DFT results

With HSE03, we obtain for Pd at the Au position in Ba2AuCu [No. 26] (1 in 8) a density of states within about 0.4 eV of the Fermi energy of 0.585 states/eV per atom.
With HISS, we obtain for a sheet of BiTe2 [No. 12] (3 layers) an electron affinity χ of 3.88 eV.
With DFT-r2SCAN, we obtain for the neutral Ag vacancy (site 1 of 3) in Mg3AuAg2 [No. 164] (36-atom cell, from the pure elements) an energy of formation of 0.31 eV.
With DFT-HSE06, we obtain for the (10-10) surface of Li3YAs2 [No. 164] (10.9 Å film) an E_surf of 1.23 J/m².
With DFT-PBEsol, we obtain for PtAgBi2 [No. 164] a density of states within about 0.4 eV of the Fermi energy of 0.392 states/eV per atom.
With DFT-HSE06, we obtain for the (110) surface of PbFe2SnO6 [No. 31] (8.9 Å film) (remark: not the ground state; doubtful: it includes the strain energy of another functional's geometry) an E_surf of 0.87 J/m².
Calculations on AlB2N3 [No. 193] with DFT-HSE06 (remark: doubtful: it includes the strain energy of another functional's geometry) yield an E_f of -1.11 eV per atom.
Calculations on the (001) surface of RbNaCdO2 [No. 15] (4.8 Å film) with DFT-HSE06 yield a mean NN distance of 2.250 Å, a film thickness t from the outermost nuclear positions of 3.253 Å and a minimum atomic pair distance r_min of 2.091 Å.
With DFT-PBEsol, we obtain for a (001) film of VCuAl (about 8 Å thick) a work function Φ of 4.57 eV.
With DFT-r2SCAN, we obtain for Na at the W position in WPt2 [No. 71] (1 in 9) a unit-cell edge length a of 2.766 Å, a unit-cell parameter b of 3.953 Å, a unit-cell edge length c of 8.357 Å, an average distance from the dopant site to its 12 nearest neighbors of 2.808 Å and a volumetric strain based on volume per atom of 0.420 %.
Calculations on W at the As position in Cu3AsS4 [No. 215] (1 in 4) with DFT-r2SCAN yield a density of states within about 0.4 eV of the Fermi energy of 0.239 states/eV per atom.
With DFT-r2SCAN, we obtain for the (100) surface of AuAsTe [No. 12] (11.8 Å film) a work function Φ of 4.75 eV.
Calculations on Ag at the Pd position (site 1 of 5) in Pd12CuIn3 [No. 123] (1 in 24) with DFT-r2SCAN yield a unit-cell edge length a of 4.015 Å, a unit-cell edge length c of 15.47 Å, an average distance from the dopant site to its 12 nearest neighbors of 2.757 Å and a volumetric strain based on volume per atom of 0.468 %.
Calculations on the (110) surface of Pb2CdSeTe2 [No. 12] (8.3 Å film) with TM yield an electron affinity χ of 3.44 eV.
With DFT-PBEsol, we obtain for LaSc2AlO6 [No. 146] a bulk modulus of 176 GPa.
With PET-MAD-S 1.6 (machine-learned potential), we obtain for the (11-20) surface of ordered In0.75Ga0.25Te [No. 166] (4.3 Å film) an E_surf of 0.14 J/m².